First-principles data

Compound & Case & Theory & Remark & C_Q(¹⁷O) [MHz] \\
\hline
amorphous InGaZnO4 (cooled at 3 K/ps) & O atom (bonded to 1 In, 1 Ga and 2 Zn at 1.86 to 2.15 Å), defect-free, quenched sample 3 & HSE06 on r2SCAN geometries & such values missed their lab check; a learned potential made the glass & 2.94 \\